compound; space group; functional; result
C2H6Ag2N12; C2/c; r²SCAN+rVV10; "H 1s PDOS per atom integrated over occupied states 0.5; barycentre of the filled part of the H 1s band referenced to the valence band edge E_v -7.50 eV"
C6H21BN3P; Cc; r²SCAN+rVV10; formation energy per atom -0.17 eV per atom
CCuK2O7P; P-1; r²SCAN; formation energy per atom -1.80 eV per atom
Co5Ti6; Cmmm; r²SCAN; "resistivity × MFP, worst axis 14.6 ×10⁻¹⁶ Ω m²; degree of transport spin polarisation -5 %"